First-principles data

Calculations on the (11-20) surface plane of ZrBaS3 in P3m1, no. 156 (film thickness 6.7 Å) with PET-OMat-S (machine-learned potential) yield a surface energy σ of 0.0 J m-2.